Computed values

## La2TiIr4P3 (P-4m2), neutral Ar interstitial, 30-atom cell, from the pure elements
DFT (r2SCAN) results
formation energy: 9.0 eV

## rhombohedral ordered Ba0.5Sr0.5Te (R3m, no. 160), neutral Te-site vacancy (V_{Te}) (site 2 of 2), supercell size: 28 atoms, reference: pure elements
DFT (PBEsol) results
formation energy: 3.9 eV